First-principles data

r²SCAN+rVV10 run on Rb3PtO2 (Pnnm) finished: average spin moment per Pt atom including induced moments = 1 μB
r²SCAN+U run on ZnCoF4 (P21/c) finished: average spin moment per Co atom including induced moments = 3 μB